Within SevenNet-0 (machine-learned potential), YbPd2Pt [P4/mmm] is found to have a single-crystal elastic constant C44 of 49.57 GPa, a Poisson's ratio (Hill) of 0.375, a polycrystalline longitudinal sound velocity of 3.506 km s⁻¹, a transverse wave speed cT in a polycrystalline solid of 1.570 km s⁻¹ and a ΘD (elastic) of 205.2 K.